DFT results

formula, system, theory, remark, result
reaction Ru(cyclo[CH2CHCHCHCHCH])* → Ru* + cyclo[CH2CHCHCHCHCH]* on Ru(0001) precovered with 9.8 O per nm², slab area 1.02 × 10⁻¹⁴ cm² per cell, harmonic transition-state theory on RPBE//rev-vdW-DF2, "the layer rearranges into a higher form than its reference, and a lower one may exist; an adsorbed state may be short-lived; the barrier may be too high, as the path starts above the reactants' lowest state; DFT didn't follow the whole path", log10 of the backward rate constant in site⁻¹ s⁻¹ at 300 °C and unit coverages -2.4
the reaction C2H4* → 2 CH2* on N/Ti-terminated TiN(100), -, harmonic transition-state theory on RPBE//rev-vdW-DF2, -, log10 of the backward rate constant in site⁻¹ s⁻¹ at 300 °C and unit coverages 9.8; log10 of the reactive sticking coefficient at 300 °C -27.5
reaction Al(N(CH3)2)(hfac)* → Al(N(CH3)2)* + hfac* on Al-terminated θ-CuAl2(001), hfac: hexafluoroacetylacetonate, harmonic transition-state theory on RPBE//rev-vdW-DF2, "the surface itself rearranges; the barrier may be too low, as DFT didn't follow the whole path; the barrier may be far too high, as the path may not begin at the reactant's lowest pose", log10 of the backward rate constant in site⁻¹ s⁻¹ at 300 °C and unit coverages 5.4
reaction Mo(N(CH3)2)3(NH3)* → Mo(N(CH3)2)3* + NH3* on Mo/N-terminated β-Mo2N(001), -, harmonic transition-state theory on r²SCAN+rVV10//rev-vdW-DF2, the same calculation in rev-vdW-DF2 missed its lab check on barriers; the program warned about an electronic state, log10 of the backward rate constant in site⁻¹ s⁻¹ at 300 °C and unit coverages -3.5